DFT results

[PBE0] CdCl8Li6 (Fm-3m): computed minimum direct band gap = 6.499 eV
[GGA-PBE] HfMg4O8Si (C2/m), ε_[010] = +1%, uniaxial: CBM effective mass = 0.41 mₑ